Simulation summary

C1 Ti1 V2 (space group Cmcm, orthorhombic) by SevenNet-0 (machine-learned potential) (remark: without LO-TO splitting) -> highest zone-center phonon 514 cm-1
scandium monogermanide (001) (space group Pnma, orthorhombic), 10.8 Å thin film by HSE06 (remark: doubtful: it includes the strain energy of another functional's geometry) -> surface energy 1.7 J/m2